Simulation summary

With PET-OMat-S (machine-learned potential), we obtain for In2Mg2NaBa in No. 164 an elastic constant C44 of 12.92 GPa, a Hill-averaged Poisson ratio of 0.277, a polycrystalline longitudinal sound velocity of 3.278 km s⁻¹, a transverse sound velocity v_t of the polycrystalline aggregate of 1.821 km s⁻¹ and a θ_D from the mean sound velocity of 192.1 K. Calculations on CuHg2GaTe4 in Cm (on the lattice of CuHg2InTe4) with HSE06 hybrid DFT yield a calculated direct gap E_g,dir of 0.177 eV. Calculations on Al2Mo5W in No. 115 with SevenNet-0 (machine-learned potential) (remark: without LO-TO splitting) yield a highest phonon wavenumber at q = 0 (without LO–TO splitting) of 305 1/cm. With rVV10, we obtain for Lu2S2BrI in No. 25 a compression modulus of 27 GPa. With PBEsol+D3(BJ)-ATM, we obtain for LiNa2N9 in No. 12 a static ε_r of 6.9. Calculations on AlAgNiCo in No. 25 with GGA-PBEsol (remark: without LO-TO splitting) yield a highest phonon wavenumber at q = 0 (without LO–TO splitting) of 318 1/cm. With r2SCAN+D3(BJ), we obtain for ZnSe in No. 194 (remark: doubtful: it includes the strain energy of another functional's geometry) a formation energy from the elements of -0.52 eV atom⁻¹. In experiments on ZnSe (F-43m), the formation enthalpy is -163 kJ/mol (298 K). Calculations on CsClF6 in No. 166 with r2SCAN meta-GGA yield a lowest ω_opt(Γ) (< 0 if imaginary) of 42.49 1/cm, an ε_∞ (isotropic average) of 2.318, a n_avg (long-wavelength limit, mean over directions) of 1.522 and an optical birefringence (extraordinary minus ordinary) of 0.005.